First-principles data

formula & space group & case & method & result \\
\hline
MnAs$_2$O$_6$ & P$\bar{3}$1m & -1.6% uniaxial strain along [11-20] & SevenNet-0 (machine-learned potential) & volume 10.9 Å^3/atom \\
AlYSc$_2$O$_6$ & R32 & - & r2SCAN & calculated density 4.181 g/cm³; average nearest-neighbour interatomic distance 1.942 Å; lattice parameter along the a axis 5.416 Å; unit-cell parameter c 14.15 Å; ⟨d⟩ from the Al site to its 3 NNs 1.773 Å \\
Cd$_3$HgSeTe$_3$ & R3m & - & PBEsol & formation energy from the elements -0.33 eV/atom \\
Cs$_4$BiVCl$_{12}$ & P$\bar{3}$m1 & - & PBE & formation energy from the elements -1.51 eV/atom \\